Simulation summary

r2SCAN on r2SCAN+rVV10 geometries run on free-standing HfO2 slab (parent phase: polar orthorhombic Pca21, orientation: (001), cation layers: 6), polar axis along c, 1×2 supercell (52 Å²) with 2 OH⁻ adsorbed on the positive surface and 2 H⁺ on the negative surface, 1 Mg substituting for Hf and 1 oxygen vacancy, dopants in the outermost cation layer of the negative polar surface (remark: the same calculation in r2SCAN+rVV10 missed its lab check; the doped film is only metastable with the dopants in the middle) finished: segregation energy from the film's middle (negative if favorable) = -0.996 eV per Mg